Computed values

r2SCAN run on V_O+2H near the interface of a-SiO₂ on a-InGaZnO₄ (model 2), 0.5 Å into the amorphous InGaZnO4 from interface 1 (remark: one site in one model; includes a wider rearrangement of the stack; not checked against measurements) finished: E_b relative to 2 free H atoms (positive if bound), at fixed charge q = 0 = 5.74 eV
r2SCAN run on near-interfacial V_O defect containing 2 added H atoms, a-Al₂O₃ on a-InGa₃Zn₂O₈, 0.8 Å into the amorphous InGa3Zn2O8 from interface 2 (remark: one site in one model; a lower structure may be missing; the passivant doesn't stay bonded at the defect; not checked against measurements) finished: passivation energy gain relative to 2 free H atoms (positive = bound), for the Fermi level at E_V in a-InGa₃Zn₂O₈ = 9.18 eV, E_B (positive = exothermic binding) from 2 atomic H, midgap E_F in a-InGa₃Zn₂O₈ = 7.47 eV, total binding energy with respect to 2 isolated H atoms (positive = stable), Fermi level at the a-InGa₃Zn₂O₈ conduction band edge = 5.76 eV
HISS run on an O vacancy with added 2 H near the interface of amorphous HfO2 on amorphous InGa3Zn2O8, 1.0 Å into the amorphous HfO2 from interface 1 (remark: one site in one model; not checked against measurements) finished: E_b relative to 2 free H atoms (positive if bound), at fixed charge q = 0 = 6.48 eV
HISS run on near-interfacial V_O defect containing 2 added H atoms, a-HfO₂ on a-In₂O₃, 0.0 Å into the amorphous HfO2 from interface 1 (remark: one site in one model; a lower structure may be missing; the passivant doesn't stay bonded at the defect; a nearby site is lower; a lower state of another sort isn't counted; its depth differs with its charge; not checked against measurements) finished: passivation energy gain relative to 2 free H atoms (positive = bound), for the Fermi level at E_V in a-In₂O₃ = 11.32 eV, E_B (positive = exothermic binding) from 2 atomic H, midgap E_F in a-In₂O₃ = 8.36 eV
HISS run on near-interfacial V_O defect containing 2 added H atoms, a-HfO₂ on a-InGaZn₄O₇, 0.2 Å into the amorphous HfO2 from interface 1 (remark: one site in one model; not checked against measurements) finished: E_b relative to 2 free H atoms (positive if bound), at fixed charge q = 0 = 5.75 eV
HISS run on an O vacancy with added 2 H near the interface of amorphous HfO2 on amorphous In3GaZn2O8, 0.1 Å into the amorphous HfO2 from interface 1 (remark: one site in one model; a lower structure may be missing; the passivant doesn't stay bonded at the defect; not checked against measurements) finished: E_b relative to 2 free H atoms (positive if bound), at fixed charge q = +2 = 4.89 eV, total binding energy with respect to 2 isolated H atoms (positive = stable), Fermi level at the a-In₃GaZn₂O₈ conduction band edge = 4.89 eV
r2SCAN run on an O vacancy with added 2 H near the interface of amorphous Al2O3 on amorphous InGaZnO4, 0.6 Å into the amorphous Al2O3 from interface 1 (remark: one site in one model; a lower structure may be missing; the passivant doesn't stay bonded at the defect; not checked against measurements) finished: passivation energy gain relative to 2 free H atoms (positive = bound), for the Fermi level at E_V in a-InGaZnO₄ = 8.23 eV, E_B (positive = exothermic binding) from 2 atomic H, midgap E_F in a-InGaZnO₄ = 6.72 eV, total binding energy with respect to 2 isolated H atoms (positive = stable), Fermi level at the a-InGaZnO₄ conduction band edge = 5.21 eV